Calculations on MgO(100) with a CuAl2(101) overlayer with r2SCAN+rVV10 yield a shortest interfacial contact distance of 1.91 Å and an interface dipole potential of 2.39 eV.